First-principles data

[r2SCAN] Y-Mg-Mn compound Y4Mg3Mn2 [#10]: ħω_p = 1.75 eV, r.m.s. Fermi speed = 1.94 ×10⁵ m/s, resistivity–mean free path product (ρλ) = 35.3 ×10⁻¹⁶ Ω m², min. plasma freq. = 1.25 eV, max. plasma freq. = 2.30 eV, ρ0λ along the best axis = 24.1 ×10⁻¹⁶ Ω m²